First-principles data

Task: estimate the DFT (r2SCAN) result for 6H-zinc selenide (remark: signs depend on the cell's orientation).
Answer: SHG coefficient d33 25.8 pm/V and SHG coefficient d31 -12.1 pm/V

Task: estimate the DFT (r2SCAN) result for InAlP2 (No. 122) (remark: signs depend on the cell's orientation).
Answer: SHG coefficient d14 35.9 pm/V

Task: estimate the DFT (r2SCAN) result for YNbPt2Sn2 (No. 31) (remark: signs depend on the cell's orientation).
Answer: SHG coefficient d32 -38.2 pm/V, SHG coefficient d33 -33.0 pm/V and SHG coefficient d31 21.8 pm/V

Task: estimate the DFT (r2SCAN) result for Ba4OBr6 (No. 186) (remark: signs depend on the cell's orientation).
Answer: SHG coefficient d31 0.28 pm/V and SHG coefficient d33 -0.17 pm/V

Task: estimate the DFT (r2SCAN) result for Sm3CuSiS7 (No. 173) (remark: signs depend on the cell's orientation).
Answer: SHG coefficient d33 3.28 pm/V and SHG coefficient d31 0.48 pm/V

Task: estimate the DFT (r2SCAN) result for InGeSbO6 (No. 102) (remark: signs depend on the cell's orientation).
Answer: SHG coefficient d33 -0.84 pm/V and SHG coefficient d31 0.49 pm/V

Q: What does DFT (r2SCAN) give for BiRhSe (No. 198) (remark: signs depend on the cell's orientation)?
A: The SHG coefficient d14 is -216 pm/V.

Task: estimate the DFT (r2SCAN) result for zinc-blende GeSi (No. 216) (remark: signs depend on the cell's orientation).
Answer: SHG coefficient d14 -5.74 pm/V

Task: estimate the DFT (r2SCAN) result for W7MoSe16 (No. 187) (remark: signs depend on the cell's orientation).
Answer: SHG coefficient d22 2.37 pm/V

Task: estimate the DFT (r2SCAN) result for SnO (tin monoxide) (No. 31) (remark: signs depend on the cell's orientation).
Answer: SHG coefficient d31 -13.9 pm/V, SHG coefficient d33 -0.59 pm/V and SHG coefficient d32 -0.57 pm/V

Task: estimate the DFT (r2SCAN) result for ZnBeS2 (No. 33) (remark: signs depend on the cell's orientation).
Answer: SHG coefficient d33 -7.83 pm/V, SHG coefficient d32 3.15 pm/V and SHG coefficient d31 2.51 pm/V

Task: estimate the DFT (r2SCAN) result for YBiO3 (R3c) (remark: signs depend on the cell's orientation).
Answer: SHG coefficient d31 7.94 pm/V, SHG coefficient d33 6.25 pm/V and SHG coefficient d22 3.76 pm/V